Simulation summary

Calculations on β-OsP4 with r2SCAN yield a root-mean-square displacement of osmium atoms along a at 298 K of 0.047 Å, a b-axis RMS displacement of Os at 298 K of 0.047 Å, a u_rms,∥c(Os, 298 K) of 0.048 Å, a root-mean-square displacement of phosphorus atoms along a at 298 K of 0.058 Å, a b-axis RMS displacement of P at 298 K of 0.058 Å and a u_rms,∥c(P, 298 K) of 0.058 Å. Calculations on Co3O2F4 (space group P21/c) with r²SCAN+U yield a root-mean-square displacement of cobalt atoms along a at 298 K of 0.072 Å, a b-axis RMS displacement of Co at 298 K of 0.071 Å, a u_rms,∥c(Co, 298 K) of 0.066 Å, a root-mean-square displacement of oxygen atoms along a at 298 K of 0.090 Å, a b-axis RMS displacement of O at 298 K of 0.085 Å and a u_rms,∥c(O, 298 K) of 0.077 Å. Calculations on potassium gallium sulfide (K3GaS3) (space group P21/c, monoclinic) with r²SCAN+rVV10 yield a root-mean-square displacement of potassium atoms along a at 298 K of 0.181 Å, a b-axis RMS displacement of K at 298 K of 0.213 Å, a u_rms,∥c(K, 298 K) of 0.179 Å, a root-mean-square displacement of gallium atoms along a at 298 K of 0.121 Å, a b-axis RMS displacement of Ga at 298 K of 0.132 Å and a u_rms,∥c(Ga, 298 K) of 0.119 Å. With r²SCAN+U, we obtain for calcium cobalt iridium oxide (Ca3CoIrO6) (space group C2/c, monoclinic) a root-mean-square displacement of iridium atoms along a at 298 K of 0.058 Å, a b-axis RMS displacement of Ir at 298 K of 0.059 Å, a u_rms,∥c(Ir, 298 K) of 0.057 Å, a root-mean-square displacement of oxygen atoms along a at 298 K of 0.097 Å, a b-axis RMS displacement of O at 298 K of 0.096 Å and a u_rms,∥c(O, 298 K) of 0.089 Å. With r2SCAN, we obtain for copper rhodium fluoride (CuRhF6) (space group R-3, rhombohedral) a u_rms,∥c(Cu, 298 K) of 0.073 Å, an rms thermal displacement of Cu atoms normal to the c axis at 298 K of 0.079 Å, a u_rms,∥c(Rh, 298 K) of 0.068 Å, an rms thermal displacement of Rh atoms normal to the c axis at 298 K of 0.074 Å, a u_rms,∥c(F, 298 K) of 0.105 Å and an rms thermal displacement of F atoms normal to the c axis at 298 K of 0.099 Å. With r2SCAN, we obtain for MgTe6O13 (space group R-3) a u_rms,∥c(Mg, 298 K) of 0.085 Å, an rms thermal displacement of Mg atoms normal to the c axis at 298 K of 0.089 Å, a u_rms,∥c(Te, 298 K) of 0.080 Å, an rms thermal displacement of Te atoms normal to the c axis at 298 K of 0.091 Å, a u_rms,∥c(O, 298 K) of 0.103 Å and an rms thermal displacement of O atoms normal to the c axis at 298 K of 0.106 Å. With r2SCAN, we obtain for Sr2Cu2ZrSe5 (space group C2/m) a root-mean-square displacement of zirconium atoms along a at 298 K of 0.108 Å, a b-axis RMS displacement of Zr at 298 K of 0.106 Å, a u_rms,∥c(Zr, 298 K) of 0.103 Å, a root-mean-square displacement of selenium atoms along a at 298 K of 0.101 Å, a b-axis RMS displacement of Se at 298 K of 0.097 Å and a u_rms,∥c(Se, 298 K) of 0.104 Å. Calculations on AgCuZnSiTe4 (space group I-4) with r²SCAN+rVV10 yield a u_rms,∥c(Ag, 298 K) of 0.161 Å, an rms thermal displacement of Ag atoms normal to the c axis at 298 K of 0.152 Å, a u_rms,∥c(Cu, 298 K) of 0.129 Å, an rms thermal displacement of Cu atoms normal to the c axis at 298 K of 0.139 Å, a u_rms,∥c(Zn, 298 K) of 0.135 Å and an rms thermal displacement of Zn atoms normal to the c axis at 298 K of 0.130 Å. Calculations on intermetallic La3Pt4 (space group R-3, rhombohedral) with r2SCAN yield a u_rms,∥c(La, 298 K) of 0.097 Å, an rms thermal displacement of La atoms normal to the c axis at 298 K of 0.106 Å, a u_rms,∥c(Pt, 298 K) of 0.112 Å and an rms thermal displacement of Pt atoms normal to the c axis at 298 K of 0.118 Å. Calculations on hexagonal Pd2Ge with r2SCAN yield a u_rms,∥c(Pd, 298 K) of 0.096 Å, an rms thermal displacement of Pd atoms normal to the c axis at 298 K of 0.099 Å, a u_rms,∥c(Ge, 298 K) of 0.107 Å and an rms thermal displacement of Ge atoms normal to the c axis at 298 K of 0.083 Å. With r2SCAN, we obtain for BiTiSbO6 (space group P-31c, trigonal) a u_rms,∥c(Bi, 298 K) of 0.085 Å, an rms thermal displacement of Bi atoms normal to the c axis at 298 K of 0.092 Å, a u_rms,∥c(Ti, 298 K) of 0.096 Å, an rms thermal displacement of Ti atoms normal to the c axis at 298 K of 0.066 Å, a u_rms,∥c(Sb, 298 K) of 0.073 Å and an rms thermal displacement of Sb atoms normal to the c axis at 298 K of 0.059 Å. Calculations on CdCl2-type CdBr2 (space group R-3m, rhombohedral) with r²SCAN+rVV10 yield a u_rms,∥c(Cd, 298 K) of 0.182 Å, an rms thermal displacement of Cd atoms normal to the c axis at 298 K of 0.124 Å, a u_rms,∥c(Br, 298 K) of 0.143 Å and an rms thermal displacement of Br atoms normal to the c axis at 298 K of 0.134 Å. Calculations on CaGa2Te4 (space group Cccm) with r²SCAN+rVV10 yield a root-mean-square displacement of calcium atoms along a at 298 K of 0.160 Å, a b-axis RMS displacement of Ca at 298 K of 0.138 Å, a u_rms,∥c(Ca, 298 K) of 0.130 Å, a root-mean-square displacement of gallium atoms along a at 298 K of 0.096 Å, a b-axis RMS displacement of Ga at 298 K of 0.121 Å and a u_rms,∥c(Ga, 298 K) of 0.122 Å. With r2SCAN, we obtain for sodium tin phosphide (Na5SnP3) (space group P21/c, monoclinic) a root-mean-square displacement of sodium atoms along a at 298 K of 0.148 Å, a b-axis RMS displacement of Na at 298 K of 0.158 Å, a u_rms,∥c(Na, 298 K) of 0.159 Å, a root-mean-square displacement of tin atoms along a at 298 K of 0.098 Å, a b-axis RMS displacement of Sn at 298 K of 0.102 Å and a u_rms,∥c(Sn, 298 K) of 0.099 Å. Calculations on ZnMn(CO3)2 (space group R-3) with r²SCAN+U yield a u_rms,∥c(O, 298 K) of 0.102 Å and an rms thermal displacement of O atoms normal to the c axis at 298 K of 0.081 Å. Calculations on potassium yttrium scandium sulfide (K3Y2ScS6) (space group C2/m, monoclinic) with r²SCAN+rVV10 yield a root-mean-square displacement of scandium atoms along a at 298 K of 0.085 Å, a b-axis RMS displacement of Sc at 298 K of 0.085 Å, a u_rms,∥c(Sc, 298 K) of 0.094 Å, a root-mean-square displacement of sulfur atoms along a at 298 K of 0.090 Å, a b-axis RMS displacement of S at 298 K of 0.089 Å and a u_rms,∥c(S, 298 K) of 0.091 Å. With r2SCAN, we obtain for Sr2PrSbO6 (space group P21/c) a root-mean-square displacement of antimony atoms along a at 298 K of 0.056 Å, a b-axis RMS displacement of Sb at 298 K of 0.055 Å, a u_rms,∥c(Sb, 298 K) of 0.055 Å, a root-mean-square displacement of oxygen atoms along a at 298 K of 0.094 Å, a b-axis RMS displacement of O at 298 K of 0.095 Å and a u_rms,∥c(O, 298 K) of 0.096 Å. Calculations on Cu2GeSeS2 (space group Imm2) with r2SCAN yield a root-mean-square displacement of copper atoms along a at 298 K of 0.118 Å, a b-axis RMS displacement of Cu at 298 K of 0.124 Å, a u_rms,∥c(Cu, 298 K) of 0.129 Å, a root-mean-square displacement of germanium atoms along a at 298 K of 0.088 Å, a b-axis RMS displacement of Ge at 298 K of 0.088 Å and a u_rms,∥c(Ge, 298 K) of 0.090 Å. With r2SCAN, we obtain for BaCrSe2F (space group P21/m, monoclinic) a root-mean-square displacement of barium atoms along a at 298 K of 0.132 Å, a b-axis RMS displacement of Ba at 298 K of 0.084 Å, a u_rms,∥c(Ba, 298 K) of 0.118 Å, a root-mean-square displacement of chromium atoms along a at 298 K of 0.086 Å, a b-axis RMS displacement of Cr at 298 K of 0.082 Å and a u_rms,∥c(Cr, 298 K) of 0.091 Å. With r2SCAN, we obtain for KFe2Se3 (space group Cmcm) a root-mean-square displacement of selenium atoms along a at 298 K of 0.157 Å, a b-axis RMS displacement of Se at 298 K of 0.179 Å and a u_rms,∥c(Se, 298 K) of 0.132 Å. With r²SCAN+U, we obtain for strontium nickel rhodium oxide (Sr2NiRhO6) (space group I4/m, tetragonal) a u_rms,∥c(O, 298 K) of 0.105 Å and an rms thermal displacement of O atoms normal to the c axis at 298 K of 0.096 Å. With r2SCAN, we obtain for trigonal Li2ZrF6 a u_rms,∥c(Li, 298 K) of 0.127 Å, an rms thermal displacement of Li atoms normal to the c axis at 298 K of 0.116 Å, a u_rms,∥c(Zr, 298 K) of 0.069 Å, an rms thermal displacement of Zr atoms normal to the c axis at 298 K of 0.080 Å, a u_rms,∥c(F, 298 K) of 0.105 Å and an rms thermal displacement of F atoms normal to the c axis at 298 K of 0.104 Å. Calculations on zinc tungsten oxide (Zn2WO4) (space group C2/c, monoclinic) with r²SCAN+U yield a root-mean-square displacement of oxygen atoms along a at 298 K of 0.093 Å, a b-axis RMS displacement of O at 298 K of 0.089 Å and a u_rms,∥c(O, 298 K) of 0.088 Å. Calculations on calcium ruthenium oxide (Ca2Ru2O7) (space group Ima2, orthorhombic) with r2SCAN yield a root-mean-square displacement of calcium atoms along a at 298 K of 0.110 Å, a b-axis RMS displacement of Ca at 298 K of 0.125 Å, a u_rms,∥c(Ca, 298 K) of 0.083 Å, a root-mean-square displacement of ruthenium atoms along a at 298 K of 0.057 Å, a b-axis RMS displacement of Ru at 298 K of 0.058 Å and a u_rms,∥c(Ru, 298 K) of 0.053 Å.